Simulation summary

Al3 N1 P2 (space group Imm2) by TPSS → ΔE_f -0.8 eV/atom